According to r2SCAN+rVV10, KSrScBr6 in P-31c has a computed bandgap of 3.75 eV.

According to r2SCAN meta-GGA, K6PdF12 in R-3 has a cell volume per atom of 18.8 A^3/atom.